Calculated properties

According to DFT-LDA, CdAuSb in P4/nmm has a calculated density of 10.02 g/cm³, a mean NN distance of 2.788 Å, a unit-cell parameter a of 5.066 Å, a lattice constant c of 5.567 Å and a ⟨d_NN⟩ (Cd site, 6-fold coordination) of 2.925 Å.
At the DFT (PBE) level, ZnCd3O4 in P-43m ((001) plane strained biaxially by -1%) shows a calculated density of 6.247 g/cm³, a mean NN distance of 2.086 Å, a smallest first-neighbour distance of oxygen of 2.009 Å, a distance from oxygen to the furthest atom in its first coordination sphere of 2.215 Å and a strain perpendicular to the (001) plane of 1.613 %.
At the DFT (PBE) level, sodium in Im-3m shows a calculated density of 1.029 g/cm³, a mean NN distance of 3.639 Å, a unit-cell parameter a of 4.202 Å and a ⟨d_NN⟩ (Na site, 8-fold coordination) of 3.639 Å. Experimentally, Na (Im-3m) has a density of 0.97 g/cm³ (at STP) and a = 4.29 Å (bcc, 298 K).
According to DFT (PBEsol), AlCu in R-3m has a calculated density of 5.640 g/cm³, a mean NN distance of 2.581 Å, a unit-cell parameter a of 2.750 Å, a lattice constant c of 12.21 Å and a minimum distance from Cu to any other atom of 2.581 Å. In experiments on AlCu (η, C2/m), the density is 5.31 g/cm³.
According to rVV10, PbAs2O2Te2 in R-3m has a calculated density of 6.924 g/cm³, a mean NN distance of 2.623 Å, a unit-cell parameter a of 3.810 Å, a lattice constant c of 36.87 Å and a ⟨d_NN⟩ (O site, 6-fold coordination) of 2.593 Å.
According to DFT (PBEsol), NbCu in R-3m has a calculated density of 8.728 g/cm³, a mean NN distance of 2.722 Å, a unit-cell parameter a of 2.722 Å, a lattice constant c of 13.91 Å and a ⟨d_NN⟩ (Nb site, 12-fold coordination) of 2.762 Å.
At the DFT (PBE) level, SiTa in I-4m2 shows a calculated density of 10.25 g/cm³, a mean NN distance of 2.539 Å, a unit-cell parameter a of 4.874 Å, a lattice constant c of 2.851 Å and a ⟨d_NN⟩ (Ta site, 6-fold coordination) of 2.643 Å.
At the DFT (PBE) level, Ta2CSi in R-3m shows a calculated density of 11.78 g/cm³, a mean NN distance of 2.329 Å, a unit-cell parameter a of 3.144 Å, a lattice constant c of 19.86 Å and a ⟨d_NN⟩ (Ta site, 3-fold coordination) of 2.178 Å.
At the DFT (PBEsol) level, platinum silicide in P213 shows a calculated density of 12.54 g/cm³, a mean NN distance of 2.452 Å, a unit-cell parameter a of 4.907 Å and a ⟨d_NN⟩ (Pt site, 13-fold coordination) of 2.876 Å. As measured, PtSi (MnP type, Pnma) has a density of 12.4 g/cm³.
According to DFT (PBE), Cs2Pb2Br3I3 in Pmmm has a calculated density of 4.500 g/cm³, a mean NN distance of 3.318 Å, a unit-cell parameter a of 5.986 Å, a unit-cell parameter b of 6.241 Å, a lattice constant c of 12.85 Å and a ⟨d_NN⟩ (Pb site, 6-fold coordination) of 3.108 Å.
According to rev-vdW-DF2, NbReS4 in P-6m2 has a calculated density of 6.141 g/cm³, a mean NN distance of 2.435 Å, a unit-cell parameter a of 3.283 Å, a lattice constant c of 11.80 Å and a ⟨d_NN⟩ (Nb site, 6-fold coordination) of 2.467 Å.
At the DFT (PBEsol) level, cadmium pyrotantalate in Fd-3m ((110) plane strained biaxially by +4.5%) shows a calculated density of 7.802 g/cm³, a mean NN distance of 2.062 Å, a smallest first-neighbour distance of oxygen of 1.929 Å, a distance from oxygen to the furthest atom in its first coordination sphere of 2.351 Å and a strain perpendicular to the (110) plane of -2.979 %.
At the DFT (PBEsol) level, CaCu5-type GdCo5 shows a calculated density of 9.482 g/cm³, a mean NN distance of 2.466 Å, a unit-cell parameter a of 4.836 Å, a lattice constant c of 3.908 Å and a ⟨d_NN⟩ (Gd site, 18-fold coordination) of 3.003 Å. As measured, it has a density of 8.8 g/cm³ (CaCu5 type) and a = 4.974, c = 3.974 Å (CaCu5 type, polycrystal, X-ray diffraction).
According to DFT (r2SCAN), KNbSe3 in R3m has a calculated density of 4.425 g/cm³, a mean NN distance of 2.631 Å, a unit-cell parameter a of 7.232 Å, a lattice constant c of 9.170 Å and an avg. 1NN shell distance (Se site) of 2.384 Å.
At the DFT (PBEsol) level, B2 NbRu in Pm-3m shows a calculated density of 10.44 g/cm³, a mean NN distance of 2.716 Å, a unit-cell parameter a of 3.137 Å and a ⟨d_NN⟩ (Nb site, 8-fold coordination) of 2.716 Å. When it is measured, a = 3.176 Å (β austenite, B2, high-temperature phase).
At the DFT (PBEsol) level, Na4MgAg in I422 shows a calculated density of 2.147 g/cm³, a mean NN distance of 3.107 Å, a unit-cell parameter a of 7.896 Å, a lattice constant c of 5.559 Å and a ⟨d_NN⟩ (Ag site, 2-fold coordination) of 2.779 Å.